Computed values

| formula | system | theory | remark | ΔBE(C 1s) relative to C bonded to 3 H and 1 Si in Me2Si(NMe2)2(g) [eV] |
|---|---|---|---|---|
| α-cristobalite SiO2(101) with 4.9 single silanols per nm² | C atom (in a molecule with no bond to the surface; bonded to 3 H and Si; one of 2 alike) of intact adsorbed SiMe2(NMe2)2, coverage 0.61 per nm² | HSE06 ΔSCF on r²SCAN+rVV10 geometries | not checked against measurements | 0.46 |